Calculated properties

Crystal, Symmetry, System, Theory, Remark, Calculated energy gap between occupied and unoccupied states [eV]
NiTl₂OsO₆, No. 225, "neutral Ni vacancy, 40-atom supercell", DFT-PBEsol, "not the ground state; doubtful: the moment doesn't fit the electron count, so bands are partly filled on this k-mesh", 0.000